CoCp(CO)2 adsorbed on bare Ge(100), with buckled dimers (p(2×2)) (molecular adsorbate, areal density 0.78 nm⁻²) was studied in rev-vdW-DF2//r2SCAN+rVV10 (remark: the same calculation in r2SCAN+rVV10 missed its lab check), where its adsorption energy (negative if bound) equals -1.02 eV.
the reaction Ru(Me-amd)2(CO)2(g) → Ru(s) + 2 C2H4(g) + 4 HCN(g) + 2 CO(g) + 3 H2(g) (Me-amd: N,N'-dimethylacetamidinate) was studied in ωB97M(2) with measured sublimation enthalpies (remark: the same calculation in ωB97M-V missed its lab check), where its reaction enthalpy at 298 K equals 7.55 eV.
The reaction [C4H7O2]* + HfCp(NMe2)3 → NMe2* + [C4H7O2]Hf(C5H5)(NMe2)2 (HfCp(NMe2)3 = (cyclopentadienyl)tris(dimethylamido)hafnium) at a full inhibitor layer of butanoic acid (bound by nPrCOOH + NH2* → C4H7O2* + NH3; 4.3 per nm²) on amorphous Si3N4 with 4.3 NH2 and 4.3 NH per nm² (1.16 nm² cell, gas at 10 Pa) was studied in transition-state theory on optB88-vdW//r2SCAN+rVV10 (remark: not checked against measurements; from a constrained structure, not a true saddle; its edge-sharing tetrahedra may be unusually reactive; one patch of a glass that a learned potential made; the slab has a lower form; with estimated vibrations), where its log10 of the rate constant of the reaction from the adsorbed state in s⁻¹ (250 °C) equals -55.2.
Within r2SCAN+rVV10, Sn(NMe2)4 adsorbed on bare Co(0001) (coverage 0.68 per nm², intact) (remark: at best metastable, as a reacted form is lower in r2SCAN+rVV10) is found to have a shortest bond from adsorbate Sn to surface Co of 2.77 Å, a shortest bond from adsorbate N to surface Co of 2.16 Å, a largest change in Sn-N bond length on adsorption of 0.149 Å and a largest change in C-N bond length on adsorption of 0.017 Å.
scandium-doped ZrO2, monoclinic P21/c polymorph, 6.25% cation-site substitution, 1.56% of O sites vacant as compensation (coherent with the (001) plane of the polar phase at +3% biaxial strain, in its own most stable orientation, one SQS supercell (Zr30Sc2O63)) was studied in r2SCAN+rVV10, where its volume per cation site equals 35.60 Å³ and its mean in-plane stress (positive if tensile) equals 3.8 GPa.
The etch step (*O)2SiF2 + H2(g) → (*O)SiHF2 + *OH (H2 breaking the Si-O back bond; once the site has reacted with 1 HF) on hydroxylated (101) face of α-cristobalite (SiO2) bearing 4.9 Q³ silanols per nm² (cell area 1.63 nm²) was studied in HSE06-D3(BJ)//r2SCAN+rVV10 with a CCSD(T) cluster correction (remark: not checked against measurements), where its adsorption energy before reaction (negative if bound) equals -0.10 eV and its reaction energy (from the separated reactants to the product) equals 0.98 eV.
an isolated neutral P–Ti atom pair (energetically most favorable electronic state identified) was studied in scalar-relativistic r2SCAN, where its highest occupied orbital energy (1 Å apart) equals -3.33 eV, its highest occupied orbital energy (1.1 Å apart) equals -2.76 eV, its highest occupied orbital energy (1.2 Å apart) equals -3.15 eV, its highest occupied orbital energy (1.3 Å apart) equals -3.62 eV, its highest occupied orbital energy (1.4 Å apart) equals -3.63 eV and its highest occupied orbital energy (1.5 Å apart) equals -3.54 eV.
Within PBE0-D3(BJ)//ωB97X-D3(BJ), the gas-phase dissociative ionization e⁻ + SnCl2(OEt) → SnCl2 + OEt⁺ (rearranged) + 2 e⁻ (remark: not checked against measurements) is found to have a thermochemical threshold energy at 0 K of 7.64 eV.